Q: What does r2SCAN+rVV10 give for InScS3 (Cmc21)?
A: The lowest optical vibration is 46 cm⁻¹ and the highest vibration at Γ, with the longitudinal shift is 406 cm⁻¹.

Q: What does r2SCAN+U give for Y3VO6 (Ia-3)?
A: The lowest optical vibration is -196 cm⁻¹.

Task: estimate the r2SCAN+rVV10 result for SnMnTl2Se4 (I-42m).
Answer: lowest optical vibration 25 cm⁻¹

Task: estimate the r2SCAN+U result for CuV2O6 (P-1).
Answer: lowest optical vibration 106 cm⁻¹

Q: What does r2SCAN+U give for Na2Cu5Si4O14 (P-1)?
A: The lowest optical vibration is 92 cm⁻¹.

Task: estimate the r2SCAN+U result for CaV3O8 (P21/m).
Answer: lowest optical vibration 49 cm⁻¹

Q: What does r2SCAN+U give for Fe5(PO4)4 (P-1)?
A: The lowest optical vibration is 84 cm⁻¹.

Task: estimate the r2SCAN result for GaBa3N3 (P63/m).
Answer: lowest optical vibration 67 cm⁻¹ and width of negative permittivity between 770 and 1250 cm⁻¹ 0 cm⁻¹

Task: estimate the r2SCAN+rVV10 result for barium magnesium fluoride (Cmc21).
Answer: lowest optical vibration 61 cm⁻¹, highest vibration at Γ, with the longitudinal shift 593 cm⁻¹, total width of the hyperbolic ranges 381 cm⁻¹ and lowest polar vibration 61 cm⁻¹

Q: What does r2SCAN+rVV10 give for InBa2SbSe5 (Cmc21)?
A: The lowest optical vibration is -34 cm⁻¹ and the highest vibration at Γ, with the longitudinal shift is 236 cm⁻¹.

Q: What does r2SCAN give for Cd2Au3Ba (Pnma)?
A: The lowest optical vibration is 23 cm⁻¹, the highest vibration at Γ, without the longitudinal shift is 182 cm⁻¹ and the frequency of Ba in step with its own copies is 67.9 cm⁻¹.

Q: What does r2SCAN+U give for K2NaMnO4 (Fddd)?
A: The lowest optical vibration is 57 cm⁻¹.

Task: estimate the r2SCAN+U result for MoTaCa2O6 (P21/m).
Answer: lowest optical vibration 92 cm⁻¹

Task: estimate the r2SCAN+U result for FeMg3Ge2O8 (Pmc21).
Answer: lowest optical vibration 64 cm⁻¹

Q: What does r2SCAN+rVV10 give for Bi3AsTe6 (R3m)?
A: The lowest optical vibration is 12 cm⁻¹ and the highest vibration at Γ, with the longitudinal shift is 175 cm⁻¹.

Task: estimate the r2SCAN result for gadolinium zirconate pyrochlore.
Answer: lowest optical vibration 39 cm⁻¹

Task: estimate the r2SCAN+U+rVV10 result for CoSr2O3 (Immm).
Answer: lowest optical vibration -60 cm⁻¹

Q: What does r2SCAN+rVV10 give for inverse spinel magnesium indium oxide (Imma)?
A: The lowest optical vibration is 110 cm⁻¹, the highest vibration at Γ, with the longitudinal shift is 673 cm⁻¹, the total width of the hyperbolic ranges is 148 cm⁻¹ and the lowest polar vibration is 110 cm⁻¹.

Task: estimate the r2SCAN+U result for VRb2O3 (Cmce).
Answer: lowest optical vibration 40 cm⁻¹

Task: estimate the r2SCAN+U result for orthorhombic CrVO4 (Cmcm).
Answer: lowest optical vibration 168 cm⁻¹

Q: What does r2SCAN+U+rVV10 give for WY3O7 (Cmcm)?
A: The lowest optical vibration is 39 cm⁻¹.

Q: What does r2SCAN+U give for MnVSbO6 (Pbcn)?
A: The lowest optical vibration is 52 cm⁻¹.

Task: estimate the r2SCAN result for Nb4Na3O12 (P1).
Answer: lowest optical vibration 44 cm⁻¹

Q: What does r2SCAN+U give for VMg2O3 (Immm)?
A: The lowest optical vibration is 271 cm⁻¹.

Task: estimate the r2SCAN+U+rVV10 result for WLuO4 (P2/c).
Answer: lowest optical vibration 108 cm⁻¹

Task: estimate the r2SCAN result for phenacite-type germanium(IV) nitride.
Answer: lowest optical vibration 113 cm⁻¹ and width of negative permittivity between 770 and 1250 cm⁻¹ 120.8 cm⁻¹

Q: What does r2SCAN+rVV10 give for BiNaTe2 (R-3m)?
A: The lowest optical vibration is 65 cm⁻¹ and the highest vibration at Γ, with the longitudinal shift is 177 cm⁻¹.

Task: estimate the r2SCAN+rVV10 result for Bi3LaTe6 (P21/m).
Answer: lowest optical vibration 24 cm⁻¹ and highest vibration at Γ, with the longitudinal shift 150 cm⁻¹

Q: What does r2SCAN+U give for W2Y2O7 (I41/a)?
A: The lowest optical vibration is 75 cm⁻¹.

Q: What does r2SCAN+rVV10 give for MoMg3O6 (R-3)?
A: The lowest optical vibration is 113 cm⁻¹, the highest vibration at Γ, with the longitudinal shift is 836 cm⁻¹, the total width of the hyperbolic ranges is 343 cm⁻¹ and the lowest polar vibration is 113 cm⁻¹.